Calculated properties

We ran DFT-PBEsol on CoPdSi4 [R-3m] (-3% uniaxial strain along [0001]) and found that its V/N is 14 Å^3/atom.